DFT results

We ran r²SCAN+rVV10 on Hf(0001) [P63/mmc] with a Sn(110) [I41/amd] overlayer, lattice match 2 and found that its interfacial work of separation is 2.86 J m-2, its shortest interatomic distance across the interface is 2.94 Å and its contact potential Vc is -0.100 eV.
We ran r²SCAN+rVV10 with HSE06 band edges on the CdP2(100) [Pna21]/Sr3V2O8(01-12) [R-3m] heterojunction and found that its valence band discontinuity ΔEv (positive if higher in CdP2) is 3.10 eV and its conduction band discontinuity ΔEc (positive if higher in CdP2) is -0.0148 eV.
We ran r²SCAN+rVV10 with HSE06 band edges on a NbN(10-11) [P-6m2]/ZnS(110) [F-43m] stack (remark: this method failed a lab check: a barrier's change between two metals on one substrate) and found that its barrier height ΦBn is 0.932 eV and its barrier height ΦBp is 2.47 eV.
We ran r²SCAN+rVV10 on Nb2O5(100) [C2/c] with a MoO2(101) [P42/mnm] overlayer (remark: this method failed a lab check: work of separation) and found that its interfacial work of separation is 2.68 J m-2.